At the r2SCAN level, CoNi7 in P4/mmm shows a formation energy of 0.0 eV per atom. At the HSEsol level, Li2BaAs2 in Immm shows a formation energy of -0.7 eV per atom.